Computed values

With SCAN, we obtain for GeSi6C (space group R3m) a DOS within ~0.2 eV of EF of 0.039 states/eV per atom.
Calculations on YLi3Sb2 (space group P-3m1) with mBEEF yield a DOS within ~0.2 eV of EF of 0.038 states/eV per atom.
With PBEsol, we obtain for Mg2Hf3 (space group R-3m) a DOS within ~0.2 eV of EF of 1.258 states/eV per atom, a G_Hill of 28.23 GPa, a VRH Young's modulus of 76.18 GPa, a C11 of 139.5 GPa, a C12 of 67.40 GPa and a C13 of 43.39 GPa.
Calculations on La2ZnN2 (space group I4/mmm) with WC yield a DOS within ~0.2 eV of EF of 0.374 states/eV per atom.
Calculations on Ti2WHfSi4 (space group Pmm2) with optB88-vdW yield a DOS within ~0.2 eV of EF of 0.581 states/eV per atom.
Calculations on Cd2AgSc (space group Fm-3m) (ε_biax = +0.8% in the (111) plane) with HSEsol yield a DOS within ~0.2 eV of EF of 0.376 states/eV per atom, a mean magnitude of the group velocity on the Fermi surface of 6.788 10⁵ m/s, an energy relative to the unstrained structure of 1.441 meV per atom and an average in-plane stress (σxx + σyy)/2 (tensile > 0) of 1.484 GPa.
Calculations on WPt2 (space group Immm) with rev-vdW-DF2 yield a DOS within ~0.2 eV of EF of 0.562 states/eV per atom and a mean magnitude of the group velocity on the Fermi surface of 5.599 10⁵ m/s.
With r²SCAN+SOC, we obtain for BaAsF (space group Cmcm) (ε_biax = -2% in the (001) plane) (remark: doubtful) a DOS within ~0.2 eV of EF of 0.158 states/eV per atom.